Calculated properties

formula & symmetry & experiment & functional & result \\
\hline
CuBa$_4$ & #64 & - & DFT (r2SCAN) & ρ$_{calc}$ 3.67 g/cm^3; cohesive energy 2.40 eV per atom; DOS(E$_F$) 0.82 per eV per atom \\
Cu$_7$Dy$_3$Si$_4$ & #12 & - & DFT (r2SCAN) & ρ$_{calc}$ 8.01 g/cm^3; signed distance to the hull of all other phases (positive above) 39 meV per atom; DOS(E$_F$) 0.30 per eV per atom \\
PbMgLi$_2$ & #225 & - & DFT (PBEsol) & ρ$_{calc}$ 5.33 g/cm^3; signed distance to the hull of all other phases (positive above) 12 meV per atom; DOS(E$_F$) 0.24 per eV per atom \\
cubic perovskite strontium nickelate & - & - & DFT (r2SCAN) & ρ$_{calc}$ 5.89 g/cm^3; signed distance to the hull of all other phases (positive above) 211 meV per atom; cohesive energy 4.74 eV per atom; DOS(E$_F$) 0.84 per eV per atom \\
Ga$_9$Pt$_2$Y$_3$ & #71 & - & DFT (r2SCAN) & ρ$_{calc}$ 8.33 g/cm^3; signed distance to the hull of all other phases (positive above) 11 meV per atom; cohesive energy 4.28 eV per atom; DOS(E$_F$) 0.28 per eV per atom \\
chalcopyrite zinc silicon diarsenide & - & density = 4.7 g/cm³ (chalcopyrite) & r²SCAN+rVV10 & ρ$_{calc}$ 4.75 g/cm^3; signed distance to the hull of all other phases (positive above) -111 meV per atom; cohesive energy 3.42 eV per atom \\
Pb$_3$Ge & #115 & - & r²SCAN+rVV10 & ρ$_{calc}$ 7.98 g/cm^3; signed distance to the hull of all other phases (positive above) 282 meV per atom; cohesive energy 3.06 eV per atom; DOS(E$_F$) 0.22 per eV per atom \\
CuGd$_2$RbTe$_4$ & #63 & - & r²SCAN+rVV10 & ρ$_{calc}$ 6.26 g/cm^3; signed distance to the hull of all other phases (positive above) -6 meV per atom; cohesive energy 4.28 eV per atom \\
Sn$_2$ZnMgAs$_4$ & #82 & - & DFT (r2SCAN) & ρ$_{calc}$ 4.92 g/cm^3; signed distance to the hull of all other phases (positive above) 7 meV per atom; cohesive energy 2.96 eV per atom \\
AgAsSe$_3$F$_6$ & #12 & - & r²SCAN+rVV10 & ρ$_{calc}$ 4.83 g/cm^3; signed distance to the hull of all other phases (positive above) -38 meV per atom; cohesive energy 3.35 eV per atom \\
Hf2CN & R-3m & - & DFT (r2SCAN) & ρ$_{calc}$ 13.17 g/cm^3; signed distance to the hull of all other phases (positive above) 37 meV per atom; cohesive energy 7.81 eV per atom; DOS(E$_F$) 0.21 per eV per atom \\
Rh3Cu2Sb & P-3m1 & - & DFT (r2SCAN) & ρ$_{calc}$ 11.02 g/cm^3; signed distance to the hull of all other phases (positive above) 0 meV per atom; cohesive energy 4.65 eV per atom; DOS(E$_F$) 0.66 per eV per atom \\
Cu$_2$BiO$_4$ & #88 & - & r²SCAN+rVV10 & ρ$_{calc}$ 8.29 g/cm^3; signed distance to the hull of all other phases (positive above) -32 meV per atom; cohesive energy 4.17 eV per atom \\
UMg3Ir4 & P4/mmm & - & DFT (r2SCAN) & ρ$_{calc}$ 13.95 g/cm^3; signed distance to the hull of all other phases (positive above) -22 meV per atom; cohesive energy 5.42 eV per atom; DOS(E$_F$) 0.35 per eV per atom \\
Nb$_4$SnSr$_{23}$O$_{32}$ & #8 & - & hybrid DFT (HSE06) & ρ$_{calc}$ 4.83 g/cm^3; signed distance to the hull of all other phases (positive above) 96 meV per atom \\
BaCaGa$_4$O$_8$ & #44 & - & DFT (r2SCAN) & ρ$_{calc}$ 4.96 g/cm^3; signed distance to the hull of all other phases (positive above) -8 meV per atom; cohesive energy 5.16 eV per atom \\
Re$_3$Se$_7$Br$_7$ & #159 & - & r²SCAN+rVV10 & ρ$_{calc}$ 6.01 g/cm^3; signed distance to the hull of all other phases (positive above) 8 meV per atom; cohesive energy 3.49 eV per atom \\
Ni$_5$MnP & #123 & - & DFT (r2SCAN) & ρ$_{calc}$ 7.93 g/cm^3; signed distance to the hull of all other phases (positive above) 18 meV per atom; cohesive energy 4.61 eV per atom; DOS(E$_F$) 0.48 per eV per atom \\
MgAg$_2$GeTe$_4$ & #82 & - & r²SCAN+rVV10 & ρ$_{calc}$ 5.44 g/cm^3; signed distance to the hull of all other phases (positive above) 26 meV per atom; cohesive energy 3.07 eV per atom \\
cubic silver(I) molybdate & - & density = 6.18 g/cm³ (cubic, 298 K) & r²SCAN+rVV10 & ρ$_{calc}$ 6.32 g/cm^3; signed distance to the hull of all other phases (positive above) -17 meV per atom; cohesive energy 4.72 eV per atom \\
In$_5$Co$_2$Zr$_4$ & #10 & - & DFT (PBEsol) & ρ$_{calc}$ 8.11 g/cm^3; signed distance to the hull of all other phases (positive above) -22 meV per atom; DOS(E$_F$) 0.51 per eV per atom \\
Ba5In4Te4S7 & Imm2 & - & DFT (r2SCAN) & ρ$_{calc}$ 4.83 g/cm^3; signed distance to the hull of all other phases (positive above) -5 meV per atom; cohesive energy 4.04 eV per atom \\
ReTaLa$_3$O$_{10}$ & #8 & - & DFT (r2SCAN) & ρ$_{calc}$ 7.46 g/cm^3; signed distance to the hull of all other phases (positive above) 63 meV per atom; cohesive energy 6.84 eV per atom \\
TaSbO4 & P-1 & TaSbO4 (stibiotantalite, Pna21): density = 7.46 g/cm³ & DFT (r2SCAN) & ρ$_{calc}$ 7.33 g/cm^3; signed distance to the hull of all other phases (positive above) 46 meV per atom; cohesive energy 5.99 eV per atom \\
Zn$_5$SeS$_4$ & #82 & - & r²SCAN+rVV10 & ρ$_{calc}$ 4.45 g/cm^3; signed distance to the hull of all other phases (positive above) 4 meV per atom; cohesive energy 3.27 eV per atom \\
Nb$_7$FeBa$_8$O$_{28}$ & #8 & - & DFT (r2SCAN) & ρ$_{calc}$ 4.23 g/cm^3; signed distance to the hull of all other phases (positive above) 115 meV per atom; cohesive energy 6.24 eV per atom \\
Pt$_6$MnHf & #123 & - & DFT (r2SCAN) & ρ$_{calc}$ 18.75 g/cm^3; signed distance to the hull of all other phases (positive above) -5 meV per atom; cohesive energy 6.30 eV per atom; DOS(E$_F$) 0.68 per eV per atom \\
Y3C & Immm & - & DFT (r2SCAN) & ρ$_{calc}$ 4.44 g/cm^3; signed distance to the hull of all other phases (positive above) 50 meV per atom; cohesive energy 5.26 eV per atom; DOS(E$_F$) 0.64 per eV per atom \\
ZrTi2Ga5 & I4/mmm & - & DFT (r2SCAN) & ρ$_{calc}$ 6.85 g/cm^3; signed distance to the hull of all other phases (positive above) 17 meV per atom; cohesive energy 4.20 eV per atom; DOS(E$_F$) 0.43 per eV per atom \\
marcasite-type manganese diantimonide & #58 & - & DFT (r2SCAN) & ρ$_{calc}$ 6.80 g/cm^3; signed distance to the hull of all other phases (positive above) 48 meV per atom; cohesive energy 2.88 eV per atom; DOS(E$_F$) 0.36 per eV per atom \\
anti-CdI2-type dititanium monoxide & - & density = 5 g/cm³ (hexagonal, X-ray density) & DFT (r2SCAN) & ρ$_{calc}$ 5.11 g/cm^3; signed distance to the hull of all other phases (positive above) 6 meV per atom; cohesive energy 6.05 eV per atom; DOS(E$_F$) 0.31 per eV per atom \\
Ti$_3$SrN & #123 & - & DFT (r2SCAN) & ρ$_{calc}$ 4.62 g/cm^3; signed distance to the hull of all other phases (positive above) 829 meV per atom; cohesive energy 4.17 eV per atom; DOS(E$_F$) 1.02 per eV per atom \\